{"formula": "NH4InI3", "sg": "Pmm2, orthorhombic", "xc": "r²SCAN+rVV10", "first-neighbor distance r(N–H) [Å]": 1.02, "first-neighbor distance r(H–I) [Å]": 2.73, "first-neighbor distance r(In–I) [Å]": 2.98}
{"formula": "Li3CuO3", "sg": "P42/mnm, tetragonal", "xc": "DFT (r2SCAN)", "average partial charge on lithium by Bader partitioning [e]": 0.89, "average partial charge on copper by Bader partitioning [e]": 1.19, "average partial charge on oxygen by Bader partitioning [e]": -1.28}
{"formula": "GdCuTeS", "sg": "P21/c, monoclinic", "xc": "DFT (r2SCAN)", "average partial charge on gadolinium by Bader partitioning [e]": 1.85, "average partial charge on copper by Bader partitioning [e]": 0.23, "average partial charge on tellurium by Bader partitioning [e]": -0.83, "average partial charge on sulfur by Bader partitioning [e]": -1.25}
{"formula": "Sr3Zn2Al4", "sg": "C2/m", "xc": "DFT (r2SCAN)", "elastic modulus c11 [GPa]": 76.5, "elastic modulus c12 [GPa]": 24.1, "elastic modulus c13 [GPa]": 20.3, "elastic modulus c22 [GPa]": 104, "elastic modulus c23 [GPa]": 17.3, "elastic modulus c33 [GPa]": 78.6}
{"formula": "Ti4Mo3Ga", "sg": "Pmmm, orthorhombic", "xc": "DFT (r2SCAN)", "(ρλ)_max (worst transport axis) [×10⁻¹⁶ Ω m²]": 21.8}
{"formula": "SrAu2(SO4)4", "sg": "C2/c, monoclinic", "xc": "DFT (r2SCAN)", "hole effective mass along [010] [m_e]": 3.3, "hole band mass in a direction inclined at 7° to [100] [m_e]": 6.0, "effective hole mass along a direction tilted 7° from the normal to the a–b plane [m_e]": 25}
{"formula": "C8H16CdCl4N6", "sg": "P-1", "xc": "hybrid DFT (HSE06)", "computed band-gap energy [eV]": 4.89}
{"formula": "BaCaPt2Zn2", "sg": "P-3m1, trigonal", "xc": "DFT (r2SCAN)", "Ca quadrupolar coupling magnitude [MHz]": 0.453, "highest-frequency Ca NQR line [MHz]": 0.097, "Vzz at the Zn nucleus [×10²¹ V/m²]": 8.62, "asymmetry parameter η of the Zn EFG tensor": 0.00, "Zn quadrupolar coupling magnitude [MHz]": 25.4, "highest-frequency Zn NQR line [MHz]": 7.62}